Calculated properties

Calculations on a freestanding ZnO thin film with (110) surfaces and 7 cation layers derived from the Fm-3m rocksalt structure (zero adsorbate coverage) with r²SCAN on r²SCAN+rVV10 geometries (remark: not checked against measurements) yield an energy of the crystal that it was cut from relative to the bulk wurtzite (P63mc) phase of 203.3 meV per cation.

Calculations on a freestanding GaN thin film with (110) surfaces and 5 cation layers derived from the Fm-3m rocksalt structure (zero adsorbate coverage) with LDA on r²SCAN+rVV10 geometries (remark: not checked against measurements) yield an energy of the crystal that it was cut from relative to the bulk wurtzite (P63mc) phase of 872.5 meV per cation.